DFT results

r2SCAN predicts that cubic potassium hexabromostannate(IV) has an average volume per atom of 33.4 Å³ per atom.
PBEsol gives B2 TiRu (Pm-3m) (+2% uniaxial strain along [001]) a density ρ of 8.670 g cm⁻³, an average nearest-neighbor distance of 2.646 Å, a min. Ru–1NN distance of 2.646 Å, a longest Ru bond length in the first coordination shell of 2.646 Å and a mean strain normal to the load axis of -0.483 %.
HSE06@PBE predicts that ordered HfGe₀.₅Si₀.₅O₄ (No. 82) ((110) in-plane biaxial strain of -1.5%) has a theoretical E_gap of 6.40 eV.
PBEsol gives ZrAl₂SrO₆ (No. 123) a hole effective mass (harmonic mean over directions) of 1.616 m₀.